Relaxed structures from a DFT study of interstitial He at the C core of the basal 90° Shockley partial in SiC (P63mc)

They can include metastable forms and reference structures, such as a clean host or a free molecule. Learned potentials proposed many of the starting structures, and made any amorphous part.

The defect in the dipole's cell (C448HeSi448, charge +2), relaxed in r2SCAN:
897
Lattice="19.5304 -20.1947 -1.4829 17.7455 20.1947 1.5496 0 0 12.3107" pbc="T T T"
Si 5.334 -2.236 -0.067
C 19.084 -17.972 -0.016
Si 20.887 -17.346 -0.013
C 20.972 -15.453 0.005
C 15.681 -15.425 -0.004
Si 17.459 -14.801 0.003
Si 22.766 -14.827 0.013
C 17.495 -12.911 0.018
C 22.808 -12.922 0.03
Si 15.736 -12.276 0.018
Si 21.038 -12.289 0.027
Si 26.38 -12.315 0.049
C 10.428 -10.408 0.026
C 15.738 -10.402 0.031
C 21.051 -10.393 0.039
Si 13.966 -9.782 0.032
Si 19.273 -9.764 0.038
Si 24.616 -9.752 0.048
C 8.652 -7.938 0.016
C 13.95 -7.909 0.046
C 19.256 -7.869 0.05
C 29.972 -7.832 0.049
Si 10.425 -7.349 0.044
Si 15.708 -7.274 0.048
C 31.808 -5.32 0.029
Si 6.95 -4.81 -0.004
Si 28.181 -4.601 0.035
C 7.032 -2.923 -0.032
C 33.722 -2.813 0.005
C 28.173 -2.621 0.006
Si 31.958 -2.161 -0.012
Si 13.556 0.238 0.046
C 26.395 -10.397 0.051
C 24.616 -7.833 0.058
Si 21.026 -7.236 0.056
Si 26.399 -7.19 0.06
C 10.432 -5.504 0.073
C 15.669 -5.397 0.06
C 20.979 -5.343 0.07
C 26.386 -5.263 0.07
Si 12.184 -4.88 0.054
Si 17.414 -4.741 0.066
Si 22.744 -4.7 0.078
C 12.197 -3.05 0.064
C 17.319 -2.85 0.077
C 22.637 -2.802 0.101
Si 15.533 -2.244 0.076
Si 20.808 -2.194 0.091
Si 26.253 -2.105 0.112
C 15.351 -0.355 0.074
C 20.6 -0.307 0.106
Si 18.787 0.319 0.09
Si 10.516 -2.385 0.2
Si 24.058 0.388 0.156
C 25.928 -0.22 0.265
C 11.029 -0.554 0.679
C 29.616 -0.206 1.336
C 12.572 -0.528 1.415
C 8.093 -0.414 1.372
C 2.893 -0.316 1.438
Si 4.711 0.298 1.407
Si 18.236 -17.333 1.525
C 18.318 -15.444 1.54
Si 14.831 -14.771 1.537
Si 20.104 -14.813 1.546
Si 7.775 -7.325 1.548
C 7.794 -5.464 1.539
C 4.428 -2.865 1.478
C 30.991 -2.766 1.539
Si 7.901 -2.309 1.5
Si 2.7 -2.212 1.475
Si 34.658 -2.191 1.54
Si 29.207 -2.079 1.509
C 34.849 -0.294 1.51
Si 36.665 0.333 1.522
Si 31.416 0.392 1.45
C 4.906 2.187 1.461
C 31.576 2.275 1.512
Si 6.741 2.78 1.474
Si 33.358 2.887 1.526
Si 28.16 3.042 1.539
C 6.8 4.685 1.511
C 28.176 4.877 1.545
Si 29.946 5.463 1.547
C 12.203 9.77 1.546
Si 10.428 10.428 1.541
Si 15.774 10.401 1.548
C 15.798 12.306 1.532
C 21.106 12.293 1.542
Si 17.584 12.93 1.533
Si 22.879 12.907 1.546
Si 12.241 12.965 1.528
C 17.641 14.824 1.517
C 22.921 14.787 1.532
Si 14.096 15.478 1.51
Si 19.433 15.454 1.516
C 19.543 17.351 1.492
Si 17.8 17.994 1.488
C 23.642 -15.469 1.551
C 14.853 -12.895 1.554
C 20.146 -12.916 1.562
C 25.48 -12.942 1.584
Si 13.091 -12.266 1.554
Si 18.381 -12.285 1.56
Si 23.706 -12.296 1.574
C 13.088 -10.405 1.568
C 18.389 -10.399 1.574
C 23.722 -10.39 1.584
Si 11.314 -9.798 1.569
Si 16.616 -9.77 1.574
Si 21.941 -9.758 1.581
Si 27.289 -9.755 1.593
C 11.307 -7.94 1.582
C 16.596 -7.884 1.588
C 21.931 -7.853 1.593
C 27.296 -7.824 1.596
Si 13.065 -7.309 1.593
Si 18.359 -7.25 1.592
Si 23.708 -7.216 1.598
Si 29.08 -7.186 1.587
C 13.042 -5.445 1.614
C 18.31 -5.363 1.606
C 23.672 -5.312 1.613
C 29.093 -5.246 1.576
Si 9.555 -4.87 1.599
Si 14.783 -4.786 1.604
Si 20.065 -4.721 1.612
Si 25.449 -4.658 1.617
Si 30.923 -4.674 1.567
C 14.716 -2.907 1.616
C 19.955 -2.825 1.629
C 25.365 -2.748 1.645
Si 12.946 -2.354 1.594
Si 18.146 -2.211 1.624
Si 23.501 -2.168 1.642
C 17.945 -0.325 1.632
Si 16.128 0.295 1.623
Si 21.431 0.342 1.645
C 10.303 2.098 1.625
C 15.943 2.187 1.608
C 21.257 2.23 1.619
C 26.43 2.398 1.627
Si 12.229 2.699 1.588
Si 17.7 2.832 1.607
Si 22.985 2.888 1.625
C 12.198 4.627 1.575
C 17.612 4.719 1.59
C 22.923 4.766 1.598
Si 8.608 5.296 1.558
Si 13.996 5.301 1.579
Si 19.374 5.366 1.591
Si 24.66 5.444 1.589
C 8.626 7.224 1.552
C 13.979 7.219 1.565
C 19.338 7.258 1.575
C 24.644 7.309 1.576
C 29.951 7.324 1.562
Si 12.196 7.853 1.559
Si 17.553 7.875 1.569
Si 22.868 7.907 1.576
Si 28.179 7.933 1.565
C 17.549 9.768 1.554
C 22.859 9.777 1.564
Si 21.09 10.406 1.557
Si 26.398 10.395 1.57
C 9.582 -3.013 1.651
C 23.255 -0.281 1.681
Si 9.799 0.212 1.803
Si 26.631 0.562 1.861
Si 28.82 0.565 2.814
Si 7.256 0.232 2.913
C 7.006 -2.959 3.026
Si 5.307 -2.253 3.019
C 5.476 -0.354 2.968
C 32.199 -0.268 3.009
Si 2.046 0.321 2.991
Si 34.022 0.351 3.048
He 11.409 0.839 3.038
C 7.592 2.123 3.038
C 2.218 2.211 3.008
C 29.007 2.399 3.048
Si 4.032 2.828 3.011
C 16.882 17.362 3.032
C 19.085 -17.972 3.063
Si 20.886 -17.346 3.068
C 20.971 -15.453 3.084
C 15.68 -15.425 3.073
Si 17.458 -14.801 3.08
Si 22.765 -14.826 3.093
C 17.495 -12.911 3.096
C 22.808 -12.921 3.109
Si 15.735 -12.276 3.095
Si 21.037 -12.288 3.105
Si 26.38 -12.314 3.13
C 10.428 -10.407 3.104
C 15.737 -10.401 3.11
C 21.051 -10.393 3.117
C 26.395 -10.396 3.13
Si 13.966 -9.781 3.112
Si 19.273 -9.764 3.116
Si 24.616 -9.752 3.126
C 8.651 -7.935 3.091
C 13.949 -7.908 3.129
C 19.256 -7.868 3.129
C 24.616 -7.833 3.135
C 29.972 -7.832 3.127
Si 10.422 -7.335 3.115
Si 15.706 -7.27 3.131
Si 21.027 -7.236 3.134
Si 26.399 -7.189 3.137
C 10.413 -5.481 3.138
C 15.662 -5.391 3.148
C 20.979 -5.342 3.148
C 26.385 -5.262 3.148
C 31.809 -5.321 3.109
Si 6.937 -4.83 3.063
Si 12.143 -4.808 3.144
Si 17.405 -4.737 3.147
Si 28.179 -4.597 3.11
C 33.722 -2.813 3.084
C 28.167 -2.612 3.077
Si 31.956 -2.164 3.069
C 15.211 -0.362 3.132
Si 13.342 0.217 3.114
C 13.216 2.13 3.127
C 18.611 2.211 3.149
C 34.189 2.237 3.065
Si 14.994 2.793 3.131
Si 30.766 2.956 3.054
C 9.492 4.645 3.127
C 14.92 4.689 3.12
C 20.276 4.737 3.133
C 25.546 4.839 3.13
C 30.807 4.82 3.08
Si 5.915 5.338 3.053
Si 11.299 5.278 3.115
Si 16.696 5.342 3.122
Si 22.026 5.391 3.133
Si 27.298 5.481 3.094
C 11.302 7.207 3.098
C 16.665 7.242 3.108
C 21.996 7.273 3.116
C 27.294 7.334 3.103
Si 9.523 7.859 3.092
Si 14.876 7.859 3.101
Si 20.216 7.888 3.111
Si 25.519 7.927 3.112
C 9.534 9.784 3.081
C 14.878 9.763 3.087
C 20.208 9.771 3.097
C 25.512 9.784 3.109
Si 13.102 10.407 3.082
Si 18.437 10.403 3.09
Si 23.74 10.402 3.102
C 13.124 12.323 3.069
C 18.458 12.3 3.074
C 23.746 12.276 3.089
Si 14.918 12.938 3.068
Si 20.235 12.923 3.076
C 14.97 14.838 3.052
C 20.288 14.812 3.06
Si 22.07 15.433 3.061
Si 16.775 15.462 3.052
Si 22.745 -4.699 3.156
C 12.087 -2.91 3.158
C 17.296 -2.844 3.16
C 22.639 -2.799 3.179
Si 10.305 -2.354 3.241
Si 15.495 -2.242 3.158
Si 20.807 -2.192 3.169
Si 26.234 -2.098 3.189
C 20.603 -0.305 3.182
Si 18.782 0.32 3.166
Si 24.043 0.379 3.238
C 23.871 2.265 3.17
Si 9.456 2.726 3.16
Si 20.357 2.854 3.153
Si 25.563 2.988 3.155
C 25.847 -0.228 3.337
C 9.696 -0.537 3.595
C 8.192 -0.559 4.281
C 29.529 -0.197 4.412
C 2.875 -0.318 4.54
Si 4.68 0.299 4.522
Si 31.398 0.404 4.533
C 17.98 19.889 4.544
Si 18.235 -17.332 4.602
C 23.639 -15.466 4.633
C 18.317 -15.443 4.617
Si 14.83 -14.772 4.615
Si 20.102 -14.812 4.624
C 14.851 -12.895 4.631
C 20.145 -12.915 4.64
Si 13.089 -12.265 4.632
Si 18.38 -12.284 4.638
C 13.085 -10.404 4.645
Si 11.312 -9.793 4.644
Si 7.769 -7.332 4.626
C 7.782 -5.476 4.617
Si 30.921 -4.671 4.644
C 4.422 -2.876 4.567
C 30.983 -2.757 4.616
Si 7.86 -2.391 4.573
Si 2.696 -2.215 4.562
Si 34.66 -2.191 4.618
Si 29.189 -2.083 4.589
C 34.858 -0.295 4.587
Si 36.668 0.332 4.602
C 4.894 2.19 4.556
C 31.57 2.28 4.591
Si 6.729 2.787 4.574
Si 33.356 2.887 4.605
Si 28.17 3.031 4.602
C 6.796 4.69 4.599
C 28.176 4.869 4.623
Si 29.946 5.46 4.622
C 8.625 7.225 4.635
C 13.986 7.228 4.643
C 29.95 7.323 4.64
Si 12.198 7.852 4.636
Si 17.553 7.875 4.645
Si 28.179 7.935 4.643
C 12.204 9.77 4.623
C 17.549 9.767 4.63
C 22.858 9.776 4.641
Si 10.428 10.428 4.619
Si 15.773 10.4 4.624
Si 21.088 10.404 4.634
Si 26.398 10.397 4.646
C 15.798 12.305 4.609
C 21.102 12.29 4.619
Si 17.583 12.929 4.61
Si 22.874 12.9 4.623
Si 12.241 12.965 4.606
C 17.64 14.824 4.594
C 22.91 14.776 4.608
Si 14.096 15.478 4.588
Si 19.432 15.452 4.595
C 19.543 17.351 4.572
Si 17.799 17.993 4.567
C 25.479 -12.94 4.664
Si 23.705 -12.295 4.653
C 18.389 -10.398 4.651
C 23.722 -10.389 4.661
Si 16.616 -9.769 4.651
Si 21.941 -9.758 4.659
Si 27.289 -9.754 4.671
C 11.302 -7.932 4.655
C 16.596 -7.883 4.666
C 21.932 -7.853 4.67
C 27.296 -7.823 4.674
Si 13.058 -7.293 4.662
Si 18.359 -7.249 4.669
Si 23.709 -7.216 4.676
Si 29.08 -7.185 4.664
C 13.024 -5.419 4.68
C 18.308 -5.361 4.683
C 23.673 -5.312 4.69
C 29.091 -5.244 4.652
Si 9.546 -4.894 4.687
Si 14.761 -4.759 4.683
Si 20.063 -4.719 4.688
Si 25.45 -4.658 4.696
C 14.658 -2.867 4.698
C 19.95 -2.823 4.703
C 25.367 -2.748 4.728
Si 12.866 -2.265 4.717
Si 18.136 -2.207 4.697
Si 23.5 -2.165 4.723
C 17.916 -0.322 4.692
Si 16.076 0.296 4.684
Si 21.43 0.342 4.727
C 10.473 2.1 4.731
C 15.926 2.188 4.674
C 21.257 2.231 4.696
C 26.436 2.388 4.698
Si 12.285 2.753 4.686
Si 17.692 2.829 4.679
Si 22.984 2.889 4.7
C 12.226 4.658 4.656
C 17.609 4.718 4.665
C 22.923 4.767 4.675
Si 8.605 5.298 4.651
Si 14.01 5.318 4.657
Si 19.372 5.365 4.667
Si 24.659 5.445 4.667
C 19.337 7.257 4.651
C 24.643 7.31 4.653
Si 22.867 7.906 4.653
C 9.553 -3.061 4.757
C 12.535 -0.391 4.752
C 23.246 -0.279 4.768
Si 26.558 0.561 4.876
Si 10.629 0.194 4.986
Si 7.453 0.21 5.906
C 5.586 -0.356 6.012
Si 28.897 0.569 5.96
C 19.081 -17.971 6.142
Si 20.882 -17.343 6.147
C 7.002 -2.977 6.124
Si 5.322 -2.251 6.096
Si 31.958 -2.161 6.144
C 32.209 -0.266 6.074
Si 2.041 0.322 6.082
Si 34.023 0.35 6.118
C 7.658 2.112 6.089
C 2.214 2.214 6.092
C 34.189 2.238 6.141
C 28.994 2.395 6.134
Si 4.029 2.832 6.096
Si 30.769 2.956 6.138
Si 5.914 5.34 6.135
C 13.125 12.323 6.147
Si 14.919 12.938 6.145
C 14.971 14.838 6.13
C 20.286 14.809 6.139
Si 22.067 15.425 6.143
Si 16.776 15.461 6.13
C 16.883 17.361 6.111
C 20.968 -15.45 6.162
C 15.68 -15.425 6.151
Si 17.458 -14.8 6.158
Si 22.762 -14.823 6.171
C 17.494 -12.91 6.173
C 22.806 -12.919 6.187
Si 15.734 -12.275 6.173
Si 21.036 -12.287 6.182
Si 26.383 -12.315 6.206
C 10.428 -10.406 6.181
C 15.735 -10.4 6.186
C 21.051 -10.392 6.194
C 26.397 -10.397 6.207
Si 13.964 -9.777 6.185
Si 19.273 -9.764 6.193
Si 24.617 -9.752 6.203
C 8.649 -7.938 6.17
C 13.945 -7.901 6.198
C 19.257 -7.868 6.205
C 24.617 -7.833 6.213
C 29.972 -7.83 6.204
Si 10.422 -7.342 6.197
Si 15.703 -7.263 6.204
Si 21.027 -7.236 6.21
Si 26.399 -7.19 6.215
C 10.415 -5.494 6.223
C 15.656 -5.381 6.218
C 20.979 -5.342 6.223
C 26.387 -5.263 6.225
C 31.809 -5.32 6.185
Si 6.935 -4.845 6.15
Si 12.146 -4.815 6.227
Si 17.403 -4.733 6.221
Si 22.745 -4.7 6.232
Si 28.181 -4.601 6.19
C 17.292 -2.84 6.234
C 33.722 -2.814 6.161
C 28.173 -2.621 6.16
Si 15.491 -2.227 6.235
Si 20.806 -2.192 6.242
C 15.256 -0.342 6.241
Si 18.776 0.321 6.231
C 13.239 2.162 6.229
C 18.608 2.212 6.22
C 23.875 2.268 6.245
Si 9.526 2.699 6.232
Si 15.014 2.808 6.217
Si 20.355 2.855 6.227
Si 25.569 2.986 6.244
C 9.514 4.631 6.2
C 14.932 4.701 6.2
C 20.276 4.739 6.21
C 25.548 4.838 6.204
C 30.803 4.818 6.158
Si 11.312 5.288 6.194
Si 16.704 5.348 6.201
Si 22.026 5.391 6.209
Si 27.299 5.481 6.17
C 11.305 7.213 6.177
C 16.669 7.247 6.187
C 21.996 7.273 6.194
C 27.294 7.335 6.179
Si 9.525 7.861 6.171
Si 14.881 7.865 6.179
Si 20.216 7.888 6.188
Si 25.519 7.928 6.189
C 9.535 9.785 6.159
C 14.88 9.767 6.165
C 20.207 9.77 6.174
C 25.512 9.785 6.186
Si 13.103 10.408 6.16
Si 18.436 10.403 6.167
Si 23.738 10.399 6.179
C 18.456 12.299 6.152
C 23.742 12.27 6.166
Si 20.233 12.921 6.154
C 12.088 -2.932 6.259
C 22.636 -2.801 6.254
Si 10.322 -2.397 6.33
Si 26.254 -2.105 6.267
C 20.594 -0.305 6.252
Si 13.416 0.269 6.263
Si 24.06 0.389 6.31
C 25.93 -0.22 6.42
C 9.886 -0.564 6.657
C 8.306 -0.546 7.334
C 29.615 -0.206 7.491
C 4.435 -2.87 7.647
Si 7.896 -2.38 7.644
Si 2.708 -2.212 7.639
C 2.915 -0.316 7.607
Si 4.749 0.296 7.576
Si 31.415 0.393 7.606
C 4.92 2.188 7.623
Si 6.766 2.771 7.633
Si 17.799 17.993 7.65
C 17.975 19.89 7.631
Si 18.233 -17.331 7.681
C 23.642 -15.467 7.704
C 18.316 -15.442 7.695
Si 14.83 -14.771 7.692
Si 20.101 -14.811 7.702
C 14.852 -12.894 7.709
C 20.145 -12.914 7.718
C 25.479 -12.941 7.737
Si 13.09 -12.266 7.708
Si 18.38 -12.284 7.716
Si 23.705 -12.295 7.729
C 13.086 -10.405 7.721
C 18.388 -10.398 7.728
C 23.723 -10.389 7.739
Si 11.313 -9.795 7.723
Si 16.616 -9.769 7.727
Si 21.941 -9.758 7.736
Si 27.29 -9.753 7.748
C 11.304 -7.935 7.736
C 16.596 -7.882 7.738
C 21.932 -7.853 7.747
Si 7.77 -7.335 7.707
Si 13.061 -7.298 7.739
Si 18.359 -7.249 7.744
Si 29.08 -7.185 7.743
C 7.786 -5.48 7.701
C 29.093 -5.245 7.731
Si 30.923 -4.673 7.722
C 30.991 -2.765 7.694
Si 34.657 -2.191 7.697
Si 29.207 -2.079 7.665
C 34.846 -0.294 7.668
Si 36.661 0.334 7.683
C 31.576 2.275 7.668
Si 33.357 2.887 7.681
Si 28.159 3.041 7.694
C 6.808 4.68 7.67
C 12.235 4.669 7.738
C 17.617 4.724 7.744
C 28.175 4.877 7.7
Si 8.618 5.286 7.723
Si 14.019 5.326 7.736
Si 19.377 5.368 7.745
Si 24.66 5.444 7.743
Si 29.946 5.463 7.702
C 8.63 7.219 7.71
C 13.99 7.234 7.721
C 19.34 7.259 7.73
C 24.644 7.309 7.731
C 29.95 7.324 7.717
Si 12.201 7.857 7.714
Si 17.556 7.878 7.723
Si 22.867 7.905 7.731
Si 28.179 7.935 7.72
C 12.205 9.773 7.701
C 17.549 9.769 7.709
C 22.858 9.774 7.72
Si 10.429 10.431 7.696
Si 15.774 10.403 7.702
Si 21.087 10.402 7.712
Si 26.397 10.395 7.725
C 15.798 12.307 7.687
C 21.1 12.287 7.697
Si 17.583 12.929 7.688
Si 22.872 12.895 7.702
Si 12.241 12.965 7.683
C 17.64 14.823 7.673
C 22.908 14.768 7.688
Si 14.096 15.478 7.666
Si 19.432 15.451 7.675
C 19.542 17.349 7.656
C 27.296 -7.823 7.752
Si 23.709 -7.216 7.753
C 13.032 -5.428 7.757
C 18.31 -5.361 7.755
C 23.673 -5.312 7.767
Si 9.551 -4.901 7.773
Si 14.766 -4.759 7.76
Si 20.066 -4.719 7.764
Si 25.45 -4.658 7.771
C 14.673 -2.868 7.776
C 19.956 -2.824 7.778
C 25.366 -2.747 7.799
Si 12.888 -2.265 7.798
Si 18.148 -2.207 7.768
Si 23.501 -2.168 7.795
C 12.606 -0.381 7.845
C 17.952 -0.321 7.769
C 23.255 -0.281 7.833
Si 16.139 0.304 7.761
Si 21.43 0.343 7.793
C 10.513 2.09 7.811
C 15.947 2.197 7.756
C 21.256 2.23 7.771
C 26.43 2.398 7.783
Si 12.308 2.766 7.771
Si 17.704 2.837 7.758
Si 22.984 2.888 7.779
C 22.923 4.766 7.752
C 9.57 -3.07 7.853
Si 26.631 0.562 8.017
Si 10.736 0.197 8.077
Si 7.518 0.215 8.995
Si 28.819 0.565 8.97
C 5.631 -0.352 9.087
Si 2.057 0.323 9.146
C 19.085 -17.971 9.217
Si 20.886 -17.343 9.219
C 20.971 -15.451 9.238
C 15.679 -15.425 9.229
Si 17.458 -14.8 9.236
Si 22.765 -14.825 9.245
Si 6.948 -4.829 9.23
C 7.035 -2.954 9.207
C 33.72 -2.813 9.24
C 28.166 -2.611 9.233
Si 5.344 -2.244 9.174
Si 31.955 -2.163 9.224
C 32.196 -0.267 9.165
Si 34.019 0.352 9.204
C 7.683 2.113 9.163
C 2.22 2.215 9.162
C 34.186 2.238 9.221
C 29.007 2.399 9.204
Si 4.037 2.831 9.161
Si 30.766 2.956 9.21
C 30.806 4.82 9.235
Si 5.916 5.338 9.204
Si 27.298 5.481 9.249
Si 9.526 7.864 9.245
C 9.535 9.788 9.235
C 14.881 9.769 9.244
Si 13.103 10.409 9.238
Si 18.436 10.404 9.246
C 13.124 12.325 9.225
C 18.457 12.3 9.231
C 23.743 12.27 9.245
Si 14.919 12.938 9.224
Si 20.235 12.922 9.233
C 14.971 14.838 9.208
C 20.289 14.81 9.218
Si 22.073 15.429 9.221
Si 16.775 15.462 9.209
C 16.88 17.362 9.19
C 17.495 -12.911 9.252
C 22.807 -12.921 9.263
Si 15.735 -12.277 9.25
Si 21.037 -12.288 9.26
Si 26.381 -12.313 9.28
C 10.428 -10.407 9.258
C 15.738 -10.402 9.263
C 21.051 -10.393 9.272
C 26.395 -10.396 9.284
Si 13.967 -9.783 9.261
Si 19.273 -9.764 9.27
Si 24.616 -9.752 9.281
C 8.652 -7.936 9.251
C 13.952 -7.912 9.27
C 19.257 -7.868 9.281
C 24.616 -7.833 9.29
C 29.972 -7.831 9.283
Si 10.425 -7.342 9.279
Si 15.707 -7.269 9.278
Si 21.027 -7.236 9.288
Si 26.399 -7.189 9.293
C 10.422 -5.492 9.309
C 15.667 -5.388 9.289
C 20.98 -5.342 9.301
C 26.385 -5.261 9.303
C 31.808 -5.32 9.265
Si 12.158 -4.827 9.302
Si 17.411 -4.737 9.296
Si 22.746 -4.699 9.31
Si 28.178 -4.597 9.265
C 12.115 -2.945 9.332
C 17.314 -2.845 9.306
C 22.642 -2.799 9.332
Si 15.525 -2.229 9.304
Si 20.812 -2.192 9.32
Si 26.233 -2.098 9.344
C 15.331 -0.342 9.302
C 20.611 -0.306 9.331
Si 13.523 0.273 9.311
Si 18.796 0.321 9.311
C 13.265 2.166 9.307
C 18.614 2.212 9.302
C 23.869 2.265 9.325
Si 9.555 2.686 9.313
Si 15.031 2.817 9.297
Si 20.358 2.855 9.307
Si 25.562 2.988 9.31
C 9.524 4.625 9.277
C 14.94 4.708 9.279
C 20.278 4.739 9.289
C 25.545 4.839 9.286
Si 11.317 5.293 9.272
Si 16.71 5.352 9.279
Si 22.027 5.391 9.288
C 11.307 7.217 9.255
C 16.672 7.25 9.265
C 21.997 7.274 9.272
C 27.294 7.334 9.258
Si 14.883 7.868 9.258
Si 20.217 7.888 9.268
Si 25.519 7.927 9.268
C 20.208 9.771 9.254
C 25.512 9.784 9.265
Si 23.738 10.398 9.258
Si 10.358 -2.391 9.42
Si 24.04 0.379 9.392
C 25.845 -0.228 9.492
C 9.976 -0.553 9.808
C 8.371 -0.522 10.452
C 29.527 -0.197 10.568
Si 4.75 0.3 10.64
C 4.438 -2.865 10.716
Si 7.933 -2.354 10.737
Si 2.709 -2.211 10.711
Si 29.188 -2.083 10.745
C 2.916 -0.315 10.675
C 34.857 -0.294 10.741
Si 31.397 0.405 10.688
C 4.917 2.191 10.689
C 31.569 2.28 10.747
Si 6.755 2.779 10.695
C 6.805 4.686 10.738
Si 14.096 15.478 10.744
C 19.545 17.351 10.73
Si 17.802 17.994 10.724
C 17.986 19.891 10.7
Si 18.236 -17.332 10.756
C 23.643 -15.469 10.781
C 18.318 -15.443 10.773
Si 14.83 -14.773 10.77
Si 20.103 -14.812 10.779
C 14.852 -12.896 10.787
C 20.146 -12.915 10.795
C 25.48 -12.942 10.814
Si 13.09 -12.266 10.787
Si 18.381 -12.285 10.793
Si 23.706 -12.296 10.806
C 13.088 -10.405 10.799
C 18.389 -10.398 10.806
C 23.722 -10.39 10.816
Si 11.314 -9.799 10.801
Si 16.616 -9.771 10.805
Si 21.941 -9.758 10.814
Si 27.289 -9.754 10.825
C 11.308 -7.941 10.814
C 16.597 -7.885 10.816
C 21.931 -7.853 10.826
C 27.295 -7.823 10.829
Si 7.776 -7.323 10.785
Si 13.069 -7.317 10.811
Si 18.36 -7.251 10.822
Si 23.708 -7.216 10.831
Si 29.079 -7.185 10.82
C 7.799 -5.46 10.782
C 13.052 -5.458 10.82
C 18.312 -5.363 10.834
C 23.672 -5.312 10.845
C 29.091 -5.244 10.807
Si 14.783 -4.776 10.832
Si 20.068 -4.721 10.842
Si 30.92 -4.671 10.799
C 14.717 -2.887 10.842
C 30.982 -2.757 10.771
Si 18.156 -2.21 10.848
Si 34.66 -2.191 10.773
C 12.771 -0.407 10.833
Si 16.163 0.301 10.841
Si 36.667 0.333 10.754
C 15.948 2.193 10.841
Si 12.322 2.772 10.845
Si 17.706 2.835 10.84
Si 33.355 2.888 10.76
Si 28.169 3.03 10.757
C 12.24 4.672 10.814
C 17.616 4.723 10.823
C 22.922 4.767 10.831
C 28.175 4.869 10.778
Si 8.612 5.3 10.786
Si 14.02 5.327 10.813
Si 19.377 5.368 10.825
Si 24.659 5.445 10.822
Si 29.946 5.46 10.777
C 8.627 7.227 10.781
C 13.991 7.235 10.798
C 19.34 7.259 10.809
C 24.643 7.309 10.809
C 29.95 7.323 10.795
Si 12.201 7.857 10.792
Si 17.555 7.878 10.803
Si 22.867 7.906 10.809
Si 28.179 7.935 10.798
C 12.205 9.773 10.779
C 17.55 9.769 10.788
C 22.858 9.776 10.799
Si 10.429 10.43 10.774
Si 15.774 10.402 10.782
Si 21.089 10.405 10.791
Si 26.398 10.396 10.804
C 15.798 12.306 10.766
C 21.104 12.291 10.775
Si 17.584 12.929 10.766
Si 22.877 12.901 10.78
Si 12.241 12.965 10.762
C 17.641 14.824 10.751
C 22.918 14.778 10.767
Si 19.434 15.453 10.752
Si 9.569 -4.882 10.862
Si 25.449 -4.658 10.851
C 19.962 -2.826 10.857
C 25.366 -2.748 10.884
Si 12.949 -2.299 10.853
Si 23.499 -2.166 10.879
C 17.969 -0.324 10.851
C 23.245 -0.28 10.924
Si 21.429 0.341 10.883
C 10.541 2.083 10.905
C 21.256 2.23 10.853
C 26.435 2.387 10.853
Si 22.983 2.889 10.856
C 9.615 -3.036 10.959
Si 26.556 0.561 11.031
Si 11.009 0.193 11.154
Si 7.479 0.245 12.092
Si 28.897 0.569 12.117
C 5.602 -0.345 12.157
C 32.209 -0.266 12.229
Si 2.05 0.323 12.216
C 7.648 2.139 12.225
C 2.219 2.214 12.237
Si 4.036 2.829 12.234
Si 34.024 0.351 12.272
C 34.19 2.238 12.296
C 28.993 2.395 12.29
Si 30.769 2.956 12.294
C 9.504 4.652 12.332
C 30.803 4.818 12.314
Si 5.917 5.337 12.279
Si 11.305 5.289 12.343
Si 27.299 5.481 12.326
C 11.304 7.215 12.331
C 16.668 7.246 12.343
C 27.294 7.334 12.334
Si 9.524 7.861 12.322
Si 14.878 7.862 12.338
Si 20.217 7.889 12.346
Si 25.519 7.927 12.345
C 9.534 9.786 12.313
C 14.879 9.765 12.323
C 20.208 9.772 12.332
C 25.513 9.784 12.342
Si 13.103 10.408 12.317
Si 18.437 10.404 12.325
Si 23.74 10.402 12.335
C 13.125 12.323 12.303
C 18.459 12.3 12.308
C 23.748 12.277 12.323
Si 14.919 12.938 12.301
Si 20.237 12.924 12.31
C 14.971 14.838 12.286
C 20.291 14.813 12.294
Si 22.075 15.434 12.296
Si 16.775 15.462 12.285
C 16.882 17.361 12.265
C 13.247 2.132 12.384
C 18.613 2.21 12.384
C 23.875 2.267 12.401
Si 9.497 2.732 12.352
Si 15.018 2.805 12.38
Si 20.357 2.854 12.387
Si 25.569 2.986 12.4
C 14.93 4.697 12.357
C 20.277 4.738 12.368
C 25.548 4.837 12.36
Si 16.704 5.347 12.359
Si 22.027 5.391 12.367
C 21.997 7.274 12.35
C 17.981 19.891 13.775
